Simulation summary

HSE06 ΔSCF on r2SCAN+rVV10 geometries run on hydroxylated (-111) surface of monoclinic ZrO2 with 4.5 bridging OH groups per nm², O atom (in C12H10Co2O6; bonded to C; one of 5 alike) of reacted dicobalt hexacarbonyl tert-butylacetylene (rearranged), adsorption density 0.75 nm⁻² (remark: its lab check passed, but had no case like this; other products may be lower; less sure, as electrons probably drifted into a level that the hole pulls down) finished: E_B(O 1s) (adsorbate-free surface E_vac = 0, calibrated to one experimental line) = 538.81 eV, oxygen 1s core-electron binding energy shift (ΔCEBE) from the same level in the substrate = 4.17 eV
HSE06 ΔSCF on r2SCAN+rVV10 geometries run on hydroxylated hexagonal La2O3(0001) with a surface OH concentration of 10.0 × 10¹⁴ cm⁻², surface O atom (bonded to H and 2 La, and to Al of the adsorbate; 0.2 Å above the adsorbate-free surface's top heavy atom) beside the adsorbed product of the step O-AlCl2* + H2O → O-AlCl(OH)* + HCl (earlier: AlCl3 monomer binds at O-H and loses Cl as HCl), adsorption density 0.83 nm⁻² (remark: its lab check passed, but had no case like this; one of several forms of this termination; the surface is metastable, as it has a lower form; the product may have lower forms; a little less sure, as it converged slowly) finished: E_B(O 1s) (adsorbate-free surface E_vac = 0, calibrated to one experimental line) = 535.73 eV
PBEsol ΔSCF on r2SCAN+rVV10 geometries run on bare (111)-oriented copper surface, O atom (bonded to C and Si, and to Cu of the surface) of intact adsorbed SiPh(OMe)3, adsorption density 0.67 nm⁻² (remark: its lab check passed, but had no case like this) finished: E_B(O 1s) (E_F = 0, calibrated to one experimental line) = 532.79 eV
HSE06 ΔSCF on r2SCAN+rVV10 geometries run on bare a-HfO2, surface O atom (bonded to H and 2 Hf; donating an H bond to O; 0.2 Å above the adsorbate-free surface's top heavy atom) beside reacted H2O (split into OH (on Hf) and H (on O)), adsorption density 0.84 nm⁻² (remark: its lab check passed, but had no case like this; one small patch, and a learned potential made the glass; other products may be lower) finished: E_B(O 1s) (adsorbate-free surface E_vac = 0, calibrated to one experimental line) = 537.02 eV, oxygen 1s core-electron binding energy shift (ΔCEBE) from the same level in the substrate = 1.40 eV
HSE06 ΔSCF on r2SCAN+rVV10 geometries run on GaN(0001) with OH (θ = 3/4) and H2O (θ = 1/4) coadsorbed on separate top-layer Ga atoms, surface O atom (bonded to H and Ga; accepting 2 H bonds from O, donating an H bond to F; 0.1 Å below the adsorbate-free surface's top heavy atom) beside reacted MoF6 (turned into F6MoO (with O from the slab, on Ga)), adsorption density 0.95 nm⁻² (remark: its lab check passed, but had no case like this; the slab has an unscreened polarization field; the surface is metastable, as it has a lower form; the slab's own field lowers the top's lines by roughly 0.2 eV against the substrate's; other products may be lower) finished: E_B(O 1s) (adsorbate-free surface E_vac = 0, calibrated to one experimental line) = 536.13 eV
RPBE ΔSCF on r2SCAN+rVV10 geometries run on 0.25 ML O(fcc)/Ir(111)-(2×2), surface O atom (bonded to Ir, and to C of the adsorbate; 0.7 Å above the adsorbate-free surface's top heavy atom) beside reacted Co(CO)3(NO) (split into C2CoNO3 (on Ir) and CO (on Ir and O)), adsorption density 0.98 nm⁻² (remark: its lab check passed, but had no case like this; other products may be lower) finished: E_B(O 1s) (E_F = 0, calibrated to one experimental line) = 530.72 eV
HSE06 ΔSCF on r2SCAN+rVV10 geometries run on α-cristobalite SiO2(101) slab with single (Q3) silanols at a coverage of 4.9 nm⁻², surface O atom (bonded to Si, and to Fe of the adsorbate; 0.4 Å below the adsorbate-free surface's top heavy atom) beside the adsorbed product of the step O-Fe(C5H5)* + H2S → O-Fe(SH)* + CpH (earlier: FeCp2 binds at O-H and loses Cp as CpH), adsorption density 0.61 nm⁻² (remark: its lab check passed, but had no case like this; the product may have lower forms) finished: E_B(O 1s) (adsorbate-free surface E_vac = 0, calibrated to one experimental line) = 536.51 eV, oxygen 1s core-electron binding energy shift (ΔCEBE) from the same level in the substrate = -1.44 eV
r2SCAN ΔSCF on r2SCAN+rVV10 geometries run on anatase TiO2(001) hydroxylated to 4.7 terminal OH groups/nm², surface O atom (bonded to H and 2 Ti; 1.0 Å below the adsorbate-free surface's top heavy atom) beside the adsorbed product of the step O-TiBr3* + H2O → O-TiBr2(OH)* + HBr (earlier: TiBr4 binds at O-H and loses Br as HBr), adsorption density 0.78 nm⁻² (remark: its lab check passed, but had no case like this; the real surface's full reconstruction is left out; the product may have lower forms) finished: E_B(O 1s) (adsorbate-free surface E_vac = 0, calibrated to one experimental line) = 537.05 eV, oxygen 1s core-electron binding energy shift (ΔCEBE) from the same level in the substrate = 1.39 eV, initial-state contribution to the O 1s core-level shift relative to the substrate peak = 0.23 eV, final-state component of the O 1s CLS (referenced to the substrate line) = 1.16 eV